First-principles data

Crystal  Space group  Theory  Result
triclinic Rb₂CoNp₃O₁₂  #1  r2SCAN+U  minimum Co–O interatomic distance 1.83 angstrom; minimum Np–O interatomic distance 1.86 angstrom; minimum Rb–O interatomic distance 3.10 angstrom
K2MgRh2O6  R-3  DFT-r2SCAN  minimum Rh–O interatomic distance 2.01 angstrom; minimum Mg–O interatomic distance 2.09 angstrom; minimum K–O interatomic distance 2.69 angstrom
tetragonal Cu₃Au₄In  #139  DFT-r2SCAN  minimum Cu–Au interatomic distance 2.66 angstrom; minimum Au–In interatomic distance 2.83 angstrom
orthorhombic Pd₂AgSe  #63  DFT-r2SCAN  minimum Pd–Se interatomic distance 2.58 angstrom; minimum Pd–Ag interatomic distance 2.75 angstrom
trigonal BaPbSn  #156  DFT-r2SCAN  minimum Pb–Sn interatomic distance 3.04 angstrom; minimum Ba–Sn interatomic distance 3.50 angstrom
C24H24MnN6O4  P-1  r2SCAN+rVV10  minimum H–C interatomic distance 1.08 angstrom; minimum C–O interatomic distance 1.26 angstrom; minimum N–C interatomic distance 1.32 angstrom; closest C–C contact distance 1.38 angstrom; minimum Mn–O interatomic distance 2.15 angstrom
Pd3PtAs2  Cmc21  DFT-r2SCAN  minimum Pd–As interatomic distance 2.45 angstrom; minimum Pt–As interatomic distance 2.47 angstrom
hexagonal MgGa₄Al  #187  DFT-r2SCAN  closest Ga–Ga contact distance 2.59 angstrom; minimum Ga–Al interatomic distance 2.81 angstrom; minimum Mg–Ga interatomic distance 2.83 angstrom